DFT results

compound & symmetry & system & method & remark & result \\
\hline
AlTiN2 & I41/amd & carbon hopping between interstitial positions, at rest C takes a site of N and pushes that atom out, in the slowest direction, along [001] & RPBE + harmonic transition-state theory on rescaled r2SCAN geometries and vibrations & not checked against measurements; most of the impurity would be trapped at vacancies, so a measured diffusivity would be lower & base-10 logarithm of the diffusivity D (m²/s) at 100 °C -36.6; base-10 logarithm of the diffusivity D (m²/s) at 400 °C -22.9; base-10 logarithm of the diffusivity D (m²/s) at 800 °C -16.5; effective activation energy of diffusivity, −kB d(ln D)/d(1/T), at 400 °C 2.27 eV; base-10 logarithm of the Arrhenius prefactor for diffusion in m²/s at 400 °C -5.9 \\
TaN & P-62m & hydrogen hopping between interstitial positions, no tunneling, in the slowest direction, within the (001) plane & r2SCAN + harmonic transition-state theory & not checked against measurements & base-10 logarithm of the diffusivity D (m²/s) at 100 °C -47.8; base-10 logarithm of the diffusivity D (m²/s) at 400 °C -28.9; base-10 logarithm of the diffusivity D (m²/s) at 800 °C -20.1; base-10 logarithm of the Arrhenius prefactor for diffusion in m²/s at 400 °C -5.3 \\
MoP & P-6m2 & F migration by the interstitial mechanism, in the slowest direction, within the (001) plane & PBEsol + harmonic transition-state theory on rescaled r2SCAN geometries and vibrations & not checked against measurements & base-10 logarithm of the diffusivity D (m²/s) at 100 °C -35.7; base-10 logarithm of the diffusivity D (m²/s) at 400 °C -22.3; base-10 logarithm of the diffusivity D (m²/s) at 800 °C -16.1; effective activation energy of diffusivity, −kB d(ln D)/d(1/T), at 400 °C 2.22 eV; base-10 logarithm of the Arrhenius prefactor for diffusion in m²/s at 400 °C -5.7 \\
ScAl & Pm-3m & He migration by the interstitial mechanism & RPBE + harmonic transition-state theory on rescaled r2SCAN geometries and vibrations & not checked against measurements; most of the impurity would be trapped at vacancies, so a measured diffusivity would be lower & base-10 logarithm of the diffusivity D (m²/s) at 100 °C -9.7; base-10 logarithm of the diffusivity D (m²/s) at 400 °C -8.1; base-10 logarithm of the diffusivity D (m²/s) at 800 °C -7.3; effective activation energy of diffusivity, −kB d(ln D)/d(1/T), at 400 °C 0.27 eV; base-10 logarithm of the Arrhenius prefactor for diffusion in m²/s at 400 °C -6.1 \\
AlTa2C & P63/mmc & nitrogen hopping between interstitial positions, in the slowest direction, along [001] & RPBE + harmonic transition-state theory on rescaled r2SCAN geometries and vibrations & not checked against measurements; one saddle of the network is mostly a move of host atoms, with an assumed prefactor & base-10 logarithm of the diffusivity D (m²/s) at 100 °C -86.2; base-10 logarithm of the diffusivity D (m²/s) at 400 °C -50.0; base-10 logarithm of the diffusivity D (m²/s) at 800 °C -33.3; effective activation energy of diffusivity, −kB d(ln D)/d(1/T), at 400 °C 6.00 eV; base-10 logarithm of the Arrhenius prefactor for diffusion in m²/s at 400 °C -5.1 \\
one bromine atom introduced into the amorphous Ti35Si22N43 structure & - & mean over cells, no tunneling & RPBE + harmonic transition-state theory on rescaled r2SCAN geometries and vibrations & not checked against measurements; a site's energy may be too low, if the glass itself settled; a saddle's energy may be too low, if the glass itself settled; a most stable site has a host atom moved to another place, and a lower one may have been missed; leaves out a cell with no converged saddle; for H in metallic glasses such barriers are mostly above the measured ones; a learned potential made the glass; may be off by several orders of magnitude & decimal logarithm of diffusivity D in m²·s⁻¹ at T = 25 °C -87.2; decimal logarithm of diffusivity D in m²·s⁻¹ at T = 100 °C -71.2; decimal logarithm of diffusivity D in m²·s⁻¹ at T = 400 °C -42.8 \\
AlNi3 & Pm-3m & bromine hopping between interstitial positions, on the way Br takes a site of Ni and pushes that atom out & PBEsol + harmonic transition-state theory on rescaled r2SCAN geometries and vibrations & not checked against measurements; run without spin, though r2SCAN would give the crystal moments; the small cell strains the interstitial, raising its energy; the small cell strains the saddle, raising its energy; most of the impurity would be trapped at vacancies, so a measured diffusivity would be lower & base-10 logarithm of the diffusivity D (m²/s) at 100 °C -19.3; base-10 logarithm of the diffusivity D (m²/s) at 400 °C -13.6; base-10 logarithm of the diffusivity D (m²/s) at 800 °C -11.0; effective activation energy of diffusivity, −kB d(ln D)/d(1/T), at 400 °C 0.94 eV; base-10 logarithm of the Arrhenius prefactor for diffusion in m²/s at 400 °C -6.6 \\
Ni3Si & Pm-3m & I migration by the interstitial mechanism, at rest I takes a site of Si and pushes that atom out & r2SCAN + harmonic transition-state theory & not checked against measurements; the lowest interstitial has a host atom off its site, which may take a high barrier to reach; the whole cell distorts with the interstitial, so it may depend much on the cell's size; the small cell strains the interstitial, raising its energy; the small cell strains the saddle, raising its energy; one saddle of the network is mostly a move of host atoms, with an assumed prefactor; a lower path may have been missed; most of the impurity would be trapped at vacancies, so a measured diffusivity would be lower; reaching this path from the most stable site may cost more & base-10 logarithm of the diffusivity D (m²/s) at 100 °C -36.1; base-10 logarithm of the diffusivity D (m²/s) at 400 °C -23.6; base-10 logarithm of the diffusivity D (m²/s) at 800 °C -17.8; effective activation energy of diffusivity, −kB d(ln D)/d(1/T), at 400 °C 2.07 eV; base-10 logarithm of the Arrhenius prefactor for diffusion in m²/s at 400 °C -8.1 \\
MoN & Pnma & Ar migration by the interstitial mechanism, at rest Ar takes a site of N and pushes that atom out, in the fastest direction, along [010] & r2SCAN + harmonic transition-state theory & not checked against measurements; the small cell strains the interstitial, raising its energy; the barrier along one axis is at rougher settings; one hop wasn't confirmed by a DFT saddle, so a barrier may be higher; most of the impurity would be trapped at vacancies, so a measured diffusivity would be lower & base-10 logarithm of the diffusivity D (m²/s) at 100 °C -37.2; base-10 logarithm of the diffusivity D (m²/s) at 400 °C -23.9; base-10 logarithm of the diffusivity D (m²/s) at 800 °C -17.8; effective activation energy of diffusivity, −kB d(ln D)/d(1/T), at 400 °C 2.20 eV; base-10 logarithm of the Arrhenius prefactor for diffusion in m²/s at 400 °C -7.5 \\
one oxygen atom introduced into the amorphous Mo36Si18N46 structure & - & mean over cells, no tunneling & RPBE + harmonic transition-state theory on rescaled r2SCAN geometries and vibrations & not checked against measurements; the glass itself settled at a saddle, which makes this unsure; a most stable site has a host atom moved to another place, and a lower one may have been missed; for H in metallic glasses such barriers are mostly above the measured ones; a learned potential made the glass; may be off by several orders of magnitude & decimal logarithm of diffusivity D in m²·s⁻¹ at T = 25 °C -56.3; decimal logarithm of diffusivity D in m²·s⁻¹ at T = 100 °C -46.4; decimal logarithm of diffusivity D in m²·s⁻¹ at T = 400 °C -28.7 \\
NiSi & Pnma & iodine hopping between interstitial positions, at rest I takes a site of Si and pushes that atom out, in the fastest direction, along [010] & RPBE + harmonic transition-state theory on rescaled r2SCAN geometries and vibrations & not checked against measurements; the lowest interstitial has a host atom off its site, which may take a high barrier to reach; the small cell strains the interstitial, raising its energy; the small cell strains the saddle, raising its energy; one saddle of the network is mostly a move of host atoms, with an assumed prefactor; most of the impurity would be trapped at vacancies, so a measured diffusivity would be lower & base-10 logarithm of the diffusivity D (m²/s) at 100 °C -32.1; base-10 logarithm of the diffusivity D (m²/s) at 400 °C -20.9; base-10 logarithm of the diffusivity D (m²/s) at 800 °C -15.7; effective activation energy of diffusivity, −kB d(ln D)/d(1/T), at 400 °C 1.86 eV; base-10 logarithm of the Arrhenius prefactor for diffusion in m²/s at 400 °C -6.9 \\
Ta2C & P-3m1 & nitrogen hopping between interstitial positions, in the fastest direction, within the (001) plane & PBEsol + harmonic transition-state theory on rescaled r2SCAN geometries and vibrations & not checked against measurements; one saddle of the network is mostly a move of host atoms, with an assumed prefactor & base-10 logarithm of the diffusivity D (m²/s) at 100 °C -43.0; base-10 logarithm of the diffusivity D (m²/s) at 400 °C -26.5; base-10 logarithm of the diffusivity D (m²/s) at 800 °C -18.9; effective activation energy of diffusivity, −kB d(ln D)/d(1/T), at 400 °C 2.73 eV; base-10 logarithm of the Arrhenius prefactor for diffusion in m²/s at 400 °C -6.1 \\
RuO2 & P42/mnm & boron hopping between interstitial positions, in the slowest direction, within the (001) plane & RPBE + harmonic transition-state theory on rescaled r2SCAN geometries and vibrations & not checked against measurements; run without spin, though r2SCAN would give the crystal moments & base-10 logarithm of the diffusivity D (m²/s) at 100 °C -37.5; base-10 logarithm of the diffusivity D (m²/s) at 400 °C -23.5; base-10 logarithm of the diffusivity D (m²/s) at 800 °C -16.9; effective activation energy of diffusivity, −kB d(ln D)/d(1/T), at 400 °C 2.34 eV; base-10 logarithm of the Arrhenius prefactor for diffusion in m²/s at 400 °C -6.0 \\
one fluorine atom introduced into the amorphous W2C structure & - & mean over cells, no tunneling & r2SCAN + harmonic transition-state theory & not checked against measurements; the glass itself settled at a site, which makes this unsure; a most stable site has a host atom moved to another place, and a lower one may have been missed; the search's rougher settings may have chosen the wrong site or path; the chain of hops may not join up in DFT; an unconverged hop may be higher; for H in metallic glasses such barriers are mostly above the measured ones; a learned potential made the glass; may be off by several orders of magnitude & decimal logarithm of diffusivity D in m²·s⁻¹ at T = 25 °C -54.6; decimal logarithm of diffusivity D in m²·s⁻¹ at T = 100 °C -45.0; decimal logarithm of diffusivity D in m²·s⁻¹ at T = 400 °C -28.0 \\
Nb4N3 & I4/mmm & B migration by the interstitial mechanism, on the way B takes a site of N and pushes that atom out, in the slowest direction, along [001] & r2SCAN+rVV10 + harmonic transition-state theory on rescaled r2SCAN geometries and vibrations & not checked against measurements; a lower path may have been missed & base-10 logarithm of the diffusivity D (m²/s) at 100 °C -68.4; base-10 logarithm of the diffusivity D (m²/s) at 400 °C -39.9; base-10 logarithm of the diffusivity D (m²/s) at 800 °C -26.8; effective activation energy of diffusivity, −kB d(ln D)/d(1/T), at 400 °C 4.72 eV; base-10 logarithm of the Arrhenius prefactor for diffusion in m²/s at 400 °C -4.6 \\
Ti2AlC & P63/mmc & N migration by the interstitial mechanism, in the slowest direction, along [001] & r2SCAN+rVV10 + harmonic transition-state theory on rescaled r2SCAN geometries and vibrations & not checked against measurements; most of the impurity would be trapped at vacancies, so a measured diffusivity would be lower; reaching this path from the most stable site may cost more & base-10 logarithm of the diffusivity D (m²/s) at 100 °C -54.5; base-10 logarithm of the diffusivity D (m²/s) at 400 °C -32.4; base-10 logarithm of the diffusivity D (m²/s) at 800 °C -22.2; effective activation energy of diffusivity, −kB d(ln D)/d(1/T), at 400 °C 3.67 eV; base-10 logarithm of the Arrhenius prefactor for diffusion in m²/s at 400 °C -5.0 \\
Zr & P63/mmc & fluorine hopping between interstitial positions, in the fastest direction, nearly isotropic & PBEsol + harmonic transition-state theory on rescaled r2SCAN geometries and vibrations & not checked against measurements & base-10 logarithm of the diffusivity D (m²/s) at 100 °C -22.7; base-10 logarithm of the diffusivity D (m²/s) at 400 °C -15.4; base-10 logarithm of the diffusivity D (m²/s) at 800 °C -12.0; effective activation energy of diffusivity, −kB d(ln D)/d(1/T), at 400 °C 1.21 eV; base-10 logarithm of the Arrhenius prefactor for diffusion in m²/s at 400 °C -6.3 \\
Ti2N & P42/mnm & sulfur hopping between interstitial positions, at rest S takes a site of N and pushes that atom out, in the fastest direction, along [001] & r2SCAN+rVV10 + harmonic transition-state theory on rescaled r2SCAN geometries and vibrations & not checked against measurements; the lowest interstitial has a host atom off its site, which may take a high barrier to reach; in the undisturbed crystal it would dissolve less, bind to vacancies more strongly and perhaps move faster; one saddle of the network is mostly a move of host atoms, with an assumed prefactor; reaching this path from the most stable site may cost more & base-10 logarithm of the diffusivity D (m²/s) at 100 °C -15.7; base-10 logarithm of the diffusivity D (m²/s) at 400 °C -11.9; base-10 logarithm of the diffusivity D (m²/s) at 800 °C -10.1; effective activation energy of diffusivity, −kB d(ln D)/d(1/T), at 400 °C 0.63 eV; base-10 logarithm of the Arrhenius prefactor for diffusion in m²/s at 400 °C -7.2 \\
AlIr & Pm-3m & helium hopping between interstitial positions & PBEsol + harmonic transition-state theory on rescaled r2SCAN geometries and vibrations & not checked against measurements; the real crystal is probably full of vacancies, unlike this ideal one; most of the impurity would be trapped at vacancies, so a measured diffusivity would be lower & base-10 logarithm of the diffusivity D (m²/s) at 100 °C -17.5; base-10 logarithm of the diffusivity D (m²/s) at 400 °C -12.4; base-10 logarithm of the diffusivity D (m²/s) at 800 °C -10.0; effective activation energy of diffusivity, −kB d(ln D)/d(1/T), at 400 °C 0.85 eV; base-10 logarithm of the Arrhenius prefactor for diffusion in m²/s at 400 °C -6.0 \\
Al3Ti & I4/mmm & phosphorus hopping between interstitial positions, on the way P takes a site of Al and pushes that atom out, in the slowest direction, within the (001) plane & r2SCAN+rVV10 + harmonic transition-state theory on rescaled r2SCAN geometries and vibrations & not checked against measurements; most of the impurity would be trapped at vacancies, so a measured diffusivity would be lower & base-10 logarithm of the diffusivity D (m²/s) at 100 °C -26.4; base-10 logarithm of the diffusivity D (m²/s) at 400 °C -17.1; base-10 logarithm of the diffusivity D (m²/s) at 800 °C -12.8; effective activation energy of diffusivity, −kB d(ln D)/d(1/T), at 400 °C 1.55 eV; base-10 logarithm of the Arrhenius prefactor for diffusion in m²/s at 400 °C -5.6 \\
Hf & P63/mmc & C migration by the interstitial mechanism, in the slowest direction, nearly isotropic & r2SCAN+rVV10 + harmonic transition-state theory on rescaled r2SCAN geometries and vibrations & the same calculation in r2SCAN missed its lab check on diffusivities & base-10 logarithm of the diffusivity D (m²/s) at 100 °C -45.0; base-10 logarithm of the diffusivity D (m²/s) at 400 °C -27.5; base-10 logarithm of the diffusivity D (m²/s) at 800 °C -19.4; effective activation energy of diffusivity, −kB d(ln D)/d(1/T), at 400 °C 2.91 eV; base-10 logarithm of the Arrhenius prefactor for diffusion in m²/s at 400 °C -5.8 \\
VSi2 & P6222 & sulfur hopping between interstitial positions, on the way S takes a site of Si and pushes that atom out, in the fastest direction, within the (001) plane & r2SCAN+rVV10 + harmonic transition-state theory on rescaled r2SCAN geometries and vibrations & not checked against measurements; an unconverged hop may be higher; most of the impurity would be trapped at vacancies, so a measured diffusivity would be lower; reaching this path from the most stable site may cost more & base-10 logarithm of the diffusivity D (m²/s) at 100 °C -15.5; base-10 logarithm of the diffusivity D (m²/s) at 400 °C -11.6; base-10 logarithm of the diffusivity D (m²/s) at 800 °C -9.8; effective activation energy of diffusivity, −kB d(ln D)/d(1/T), at 400 °C 0.65 eV; base-10 logarithm of the Arrhenius prefactor for diffusion in m²/s at 400 °C -6.7 \\
one argon atom introduced into the amorphous Ta4N5 structure & - & mean over cells, no tunneling & RPBE + harmonic transition-state theory on rescaled r2SCAN geometries and vibrations & not checked against measurements; a cell of the glass isn't fully settled; the settled glass's own saddles weren't calculated, which makes the barrier unsure; a most stable site has a host atom moved to another place, and a lower one may have been missed; mostly host atoms move at a saddle, so the prefactor is poor; leaves out a cell with no converged saddle; for H in metallic glasses such barriers are mostly above the measured ones; a learned potential made the glass; may be off by several orders of magnitude & decimal logarithm of diffusivity D in m²·s⁻¹ at T = 25 °C -89.1; decimal logarithm of diffusivity D in m²·s⁻¹ at T = 100 °C -72.7; decimal logarithm of diffusivity D in m²·s⁻¹ at T = 400 °C -43.6 \\
Ta5N6 & P63/mcm & carbon hopping between interstitial positions, at rest C takes a site of N and pushes that atom out, in the fastest direction, within the (001) plane & RPBE + harmonic transition-state theory on rescaled r2SCAN geometries and vibrations & not checked against measurements; the real crystal is probably full of vacancies, unlike this ideal one; most of the impurity would be trapped at vacancies, so a measured diffusivity would be lower & base-10 logarithm of the diffusivity D (m²/s) at 100 °C -45.7; base-10 logarithm of the diffusivity D (m²/s) at 400 °C -27.7; base-10 logarithm of the diffusivity D (m²/s) at 800 °C -19.3; effective activation energy of diffusivity, −kB d(ln D)/d(1/T), at 400 °C 3.00 eV; base-10 logarithm of the Arrhenius prefactor for diffusion in m²/s at 400 °C -5.2 \\